Simulation summary

[LAK on r2SCAN geometries] a-GaZnO (Ga:Zn = 1:5), O atom (bonded to 4 Zn; to 5 Zn without the defect; 3.02 Å from the defect) at interstitial H (charge -1; as a hydroxyl; nearest metals Zn at 2.3 Å, Zn at 2.3 Å, Zn at 2.4 Å, Zn at 2.6 Å and Zn at 2.9 Å) (remark: such values missed their lab check; a learned potential made the glass; it may ionize in a larger cell; metals trap two of the electrons, and in HSE06 such forms are almost never as stable as charge +1; includes a lasting rearrangement of the glass): electric quadrupole coupling constant C_Q of the O-17 nucleus = 1.46 MHz
[r2SCAN+rVV10] α-cristobalite SiO2(101) with a single-silanol surface concentration of 4.9 × 10¹⁴ cm⁻², reaction Mg-O-H* + ZnEt2 → Mg-O-ZnEt* + C2H6 (next cycle's ligand exchange; following O-H* + MgCp2 → O-Mg(C5H5)* + CpH and then O-Mg(C5H5)* + H2O → O-Mg(OH)* + CpH; the grafted Mg is bonded to two O and one OH of the surface), slab area 1.63 nm² per cell (remark: other bonds change too; the starting surface has a lower form): ZPVE correction to ΔE‡ referenced to the adsorbed reactants = -0.12 eV, ΔZPE‡ relative to the separated reactants = -0.02 eV, vibrational zero-point energy of the separated products relative to the separated reactants = 0.09 eV